DFT results

hydroxyl-covered anatase TiO₂(001) with a terminal OH density of 4.7 × 10¹⁴ cm⁻², surface Ti atom (bonded to 6 O; 1.5 Å below the adsorbate-free surface's top heavy atom) beside the adsorbed product of the step O-H* + Ti(OMe)4 → O-Ti(OMe)3* + MeOH, areal coverage of 0.78 per square nanometer by r²SCAN on r²SCAN+rVV10 geometries (remark: the real surface's full reconstruction is left out; the product may have lower forms) -> ground-state partial charge on Ti from Bader analysis 2.32 e
the reaction SiH2I2* → SiHI2* + H* on Ru/Si-terminated CsCl-type RuSi(110) precovered with 3.1 PF3 per nm², 0.97 nm² cell by RPBE//rev-vdW-DF2 (remark: not checked against measurements; it may split as it lands) -> Δ_rE for separately adsorbed species -0.90 eV